Computed values

According to mBJ, In<sub>4</sub>P<sub>3</sub>As (space group I-42m) has a hole effective mass m<sub>h</sub>* harmonically averaged over directions of 0.211 mₑ. At the DFT-LDA level, Sc2Mn2N3Cl3 (space group P-6m2) shows a density of states within about 0.2 eV of the Fermi energy of 0.228 states/eV per atom, a near-E<sub>F</sub> spin polarization of 71.67 % and a highest spin moment of any atom of 3.684 μB. According to MACE-MPA-0 (machine-learned potential), NbTiGe<sub>2</sub>Si<sub>2</sub> (space group C2) has a modulus of rigidity (Hill average) of 111.5 GPa, a VRH-averaged elastic modulus E of 275.3 GPa, a VRH Poisson's ratio of 0.234, a longitudinal sound speed in the polycrystalline material of 7.212 km s⁻¹, an aggregate shear-wave velocity V<sub>S</sub> of 4.249 km s⁻¹ and a Debye temperature derived from elastic moduli of 564.3 K. According to revPBE, Al<sub>3</sub>Li (space group P6<sub>3</sub>/mmc) (remark: doubtful) has a density of states within about 0.2 eV of the Fermi energy of 0.354 states/eV per atom. At the HSE06@PBE level, Cd2SeTe (space group Cm) (+2% biaxial strain in the (001) plane, other dimensions held) shows a theoretical band gap of 1.06 eV. Experiment gives unstrained Li2CO3 (monoclinic, C2/c) a refractive index of 1.43 (at 589 nm, lower of two listed values). At the DFT (PBEsol) level, zabuyelite (Li<sub>2</sub>CO<sub>3</sub>) (+1.6% (001) biaxial strain) shows a lowest optical-branch frequency at the BZ center (negative for an imaginary mode) of 96.34 cm^-1, a relative permittivity ε<sub>r</sub> (electronic contribution, averaged over directions) of 2.463 and a polarization-averaged long-wavelength refractive index of 1.569. At the rigid-ion Morse (force field) level, SnGe<sub>2</sub>SiO<sub>8</sub> (space group Cmmm) shows a lowest optical-branch frequency at the BZ center (negative for an imaginary mode) of 120.1 cm^-1. At the r2SCAN meta-GGA level, VNb<sub>2</sub>HfO<sub>8</sub> (space group Cmmm) (-0.8% [001] uniaxial strain) shows a magnetic moment per atom of 0.25 μ_B/atom. At the DFT (PBEsol) level, MoW (space group Cmmm) (+1.5% [001] uniaxial strain) shows a cell volume per atom of 15.6 Å3/atom. According to DFT (PBEsol), A15 GaV<sub>3</sub> has a density of states within about 0.2 eV of the Fermi energy of 1.855 states/eV per atom, a near-E<sub>F</sub> spin polarization of -3.26 % and a highest spin moment of any atom of 0.155 μB. According to r2SCAN meta-GGA, Ru<sub>2</sub>NbMo (space group I4/mmm) has a cell volume per atom of 15.3 Å3/atom. Experiment gives HfGeO4 (I41/a) a bulk modulus of 242 GPa. According to DFT (PBEsol), HfGeO<sub>4</sub> (space group P-42<sub>1</sub>m) has a bulk elastic modulus of 223 GPa.